compound & space group & system & method & remark & result \\
\hline
Al$_4$Ag$_2$CoTa & P4/mmm, #123 & - & DFT-LDA & - & N(E) within ~0.2 eV of E$_F$ 0.670 states/eV per atom; degree of spin polarisation around E$_F$ -24.38 %; maximum local spin moment 0.812 Bohr magnetons \\
MoTiCN & R3m, #160 & lattice fixed to that of ZrMoCN & LAK & - & N(E) within ~0.2 eV of E$_F$ 0.438 states/eV per atom; avg. Fermi velocity v$_F$ 4.490 10⁵ m/s \\
Al$_4$CuRh$_3$ & Pmmm, #47 & - & MS2 & - & N(E) within ~0.2 eV of E$_F$ 0.401 states/eV per atom \\
AlAu$_5$ & P4/mmm, #123 & ε$_{biax}$ = +1.6% in the (001) plane & HSE06 hybrid DFT & doubtful: it relaxed to a cell whose proportions differ from the given one's by over 8% & N(E) within ~0.2 eV of E$_F$ 0.244 states/eV per atom; total energy per atom referenced to zero strain 2.208 meV atom⁻¹; mean biaxial stress (tension positive) 1.430 GPa \\
Cu$_3$Rh & I4/mmm, #139 & strained +2.4% in shear between [100] and [001] & DFT-LDA & - & N(E) within ~0.2 eV of E$_F$ 0.675 states/eV per atom; avg. Fermi velocity v$_F$ 2.214 10⁵ m/s \\
Ru$_5$Ta$_4$ & I4/mmm, #139 & - & r2SCAN meta-GGA & - & N(E) within ~0.2 eV of E$_F$ 0.799 states/eV per atom \\
Ge6SiC & P3m1 & -3.6% biaxial strain in the (0001) plane, other dimensions held & DFT-LDA & - & N(E) within ~0.2 eV of E$_F$ 0.094 states/eV per atom \\
Au$_5$Cr$_3$ & Cmmm, #65 & external pressure of 4 GPa & DFT (PBEsol) & not the ground state & N(E) within ~0.2 eV of E$_F$ 0.847 states/eV per atom; degree of spin polarisation around E$_F$ 41.60 %; maximum local spin moment 3.613 Bohr magnetons \\
Al$_2$Co$_3$Zr & P4/mmm, #123 & - & DFT-LDA & - & N(E) within ~0.2 eV of E$_F$ 0.590 states/eV per atom \\
AuIr$_3$Hf$_4$ & Pm, #6 & - & BEEF-vdW & - & N(E) within ~0.2 eV of E$_F$ 0.650 states/eV per atom \\
WMnP$_2$ & P6$_3$/mmc, #194 & - & AM05 & - & N(E) within ~0.2 eV of E$_F$ 0.500 states/eV per atom; maximum local spin moment 1.527 Bohr magnetons \\
Zr2CoPtCu2In2 & P-4m2 & on the lattice of Zr2CoPtCu2Al2 & DFT (PBEsol) & - & N(E) within ~0.2 eV of E$_F$ 0.643 states/eV per atom; G$_{VRH}$ 61.47 GPa; aggregate Young's modulus Y (VRH) 168.9 GPa; elastic constant C$_{11}$ 328.4 GPa; elastic constant C$_{12}$ 129.1 GPa; elastic constant C$_{13}$ 206.2 GPa \\
RuSe$_4$ & C2/m, #12 & ε$_{biax}$ = -1.5% in the (001) plane & DFT-LDA & - & N(E) within ~0.2 eV of E$_F$ 0.334 states/eV per atom \\
IrLaAs & I4$_1$md, #109 & uniaxial strain ε = -3% along [100] & LAK & doubtful: the average over energy may be far from the value at the Fermi level itself, and can even change the other way & N(E) within ~0.2 eV of E$_F$ 0.504 states/eV per atom \\
Ga$_2$SSe$_2$ & P-3m1, #164 & - & DFT-LDA & - & N(E) within ~0.2 eV of E$_F$ 0.397 states/eV per atom; G$_{VRH}$ 15.78 GPa; aggregate Young's modulus Y (VRH) 42.02 GPa; elastic constant C$_{11}$ 108.8 GPa; elastic constant C$_{12}$ 45.86 GPa; elastic constant C$_{13}$ 23.85 GPa \\
Ti$_3$Te & Pm-3n, #223 & +2% uniaxial deformation along [001], cell otherwise fixed & DFT (PBEsol) & - & N(E) within ~0.2 eV of E$_F$ 1.502 states/eV per atom; total energy per atom referenced to zero strain 4.773 meV atom⁻¹; tension-positive uniaxial stress 4.135 GPa \\
CdSrCrSnO6 & F-43m & - & r2SCAN+SOC & doubtful: the average over energy may be far from the value at the Fermi level itself, and can even change the other way & N(E) within ~0.2 eV of E$_F$ 0.362 states/eV per atom \\
Rh$_3$Ti$_2$ & Immm, #71 & - & TASK & - & N(E) within ~0.2 eV of E$_F$ 0.630 states/eV per atom \\
Pt3Ag2Cu2 & C2/m & - & DFT (PBEsol) & - & N(E) within ~0.2 eV of E$_F$ 0.505 states/eV per atom; G$_{VRH}$ 52.24 GPa; aggregate Young's modulus Y (VRH) 143.9 GPa; Poisson's ratio (Voigt–Reuss–Hill average) 0.377; speed of sound (longitudinal, polycrystalline) 4.169 km/s; isotropic aggregate V$_S$ 1.852 km/s \\
Pt$_2$Si$_3$ & P6$_3$/mmc, #194 & uniaxial strain ε = +0.5% along [11-20] & WC & - & N(E) within ~0.2 eV of E$_F$ 0.294 states/eV per atom \\
V$_2$Ru$_2$CN$_3$ & Cmmm, #65 & lattice fixed to that of Ti$_2$V$_2$CN$_3$ & DFT-LDA & - & N(E) within ~0.2 eV of E$_F$ 0.855 states/eV per atom \\
TaNbSe & P4mm & - & HSE06+D3(BJ) & - & N(E) within ~0.2 eV of E$_F$ 0.414 states/eV per atom \\
Co$_3$Ni$_2$Ge & P-3m1, #164 & - & WC & - & N(E) within ~0.2 eV of E$_F$ 1.433 states/eV per atom; degree of spin polarisation around E$_F$ -62.64 %; maximum local spin moment 1.260 Bohr magnetons \\
Ga$_2$Pt$_4$ZrMg & Amm2, #38 & ε$_{biax}$ = +3% in the (001) plane & DFT (PBEsol) & - & N(E) within ~0.2 eV of E$_F$ 0.369 states/eV per atom; total energy per atom referenced to zero strain 17.81 meV atom⁻¹; mean biaxial stress (tension positive) 5.807 GPa \\